r²SCAN gives a free-standing 2D crystal of C3NH5Cl an ionization potential of 7.08 eV.
LAK gives a free-standing 2D crystal of Sn2SeTe (+1% equibiaxial in-plane strain) (remark: doubtful: it relaxed to a cell whose proportions differ from the given one's by over 8%) an ionization potential of 4.80 eV.
r²SCAN gives a free-standing 2D crystal of Sn4Se3Te (+2.25% equibiaxial in-plane strain) an ionization potential of 4.84 eV.
MS2 gives a sheet of BiSbTe3 an ionization potential of 5.19 eV.
TASK gives a free-standing 2D crystal of MgCl2 (anhydrous magnesium chloride) an ionization potential of 8.90 eV.
HSE12s predicts that a free-standing 2D crystal of SnMoS4 (+3.2% equibiaxial in-plane strain) has an ionization potential of 6.47 eV.
PBEsol gives a free-standing 2D crystal of GeBiSbTe4 (remark: doubtful) an ionization potential of 5.13 eV.
HSE06 predicts that a free-standing 2D crystal of Ge2SeTe (remark: doubtful) has an ionization potential of 4.23 eV.
r²SCAN gives a free-standing 2D crystal of NbSe2Cl2 (in-plane uniaxial ε = +2%, ⊥ shortest lattice translation) an ionization potential of 5.49 eV.
r²SCAN predicts that a free-standing 2D crystal of BiOCl (bismuth(III) oxychloride) has an ionization potential of 7.75 eV.
PBEsol predicts that a free-standing 2D crystal of BiOI (bismuth(III) oxyiodide) (+2.25% equibiaxial in-plane strain) has an ionization potential of 6.45 eV.
LDA gives a free-standing 2D crystal of GeSc2Se4 (remark: doubtful) an ionization potential of 5.46 eV.
LDA predicts that a sheet of InSe has an ionization potential of 6.21 eV.
LDA predicts that a sheet of Hf3TiS8 (on the lattice of Hf3TiSe8) has an ionization potential of 6.58 eV.
r²SCAN predicts that a free-standing 2D crystal of Hf2SSe3 has an ionization potential of 6.01 eV.
LDA predicts that a sheet of AsTeCl (remark: doubtful) has an ionization potential of 5.56 eV.
HSE03 predicts that a free-standing 2D crystal of CuCl2 (copper dichloride) (uniaxial strain of +2.4% in the sheet plane, transverse to the shortest primitive vector, no Poisson relaxation) (remark: doubtful: this k-mesh is coarse for a metal) has an ionization potential of 7.78 eV.
r²SCAN predicts that a free-standing 2D crystal of BiSb3SeTe5 (remark: doubtful) has an ionization potential of 5.20 eV.
HSE06@PBE gives a free-standing 2D crystal of InGa2TeSe2 (in-plane uniaxial ε = +3%, ⊥ shortest lattice translation) (remark: doubtful) an ionization potential of 5.60 eV.
LDA predicts that a free-standing 2D crystal of Ga4TeSeS2 (uniaxial ε = -1.5% along the shortest lattice translation) (remark: doubtful) has an ionization potential of 5.53 eV.
vdW-DF-cx gives a free-standing 2D crystal of SnMgSSe (+2.25% equibiaxial in-plane strain) (remark: doubtful) an ionization potential of 5.86 eV.
LDA gives a free-standing 2D crystal of Pb4Se3Te (remark: doubtful) an ionization potential of 4.64 eV.
PBEsol gives a free-standing 2D crystal of SnSiS2Se2 an ionization potential of 6.06 eV.
r²SCAN predicts that a free-standing 2D crystal of AgF (argentous fluoride) has an ionization potential of 5.66 eV.
r²SCAN predicts that a free-standing 2D crystal of PbI2 (plumbous iodide) (+0.5% equibiaxial in-plane strain) has an ionization potential of 6.72 eV.
r²SCAN gives a free-standing 2D crystal of HfSSe (remark: doubtful) an ionization potential of 6.12 eV.
HSEsol predicts that a free-standing 2D crystal of Pb2SSe (-1.6% equibiaxial in-plane strain) (remark: doubtful) has an ionization potential of 4.44 eV.
r2SCAN+rVV10 predicts that a free-standing 2D crystal of HfSn2S6 has an ionization potential of 6.99 eV.
HLE17 gives a sheet of InCl3 (on the lattice of InBr3) an ionization potential of 10.08 eV.
r²SCAN gives a free-standing 2D crystal of In2TeSe (remark: doubtful) an ionization potential of 5.97 eV.
HSEsol gives a free-standing 2D crystal of AlOCl (aluminum chloride oxide) an ionization potential of 8.90 eV.
r²SCAN gives a free-standing 2D crystal of ZrSnSSe3 (in-plane uniaxial ε = +1%, ⊥ shortest lattice translation) an ionization potential of 6.22 eV.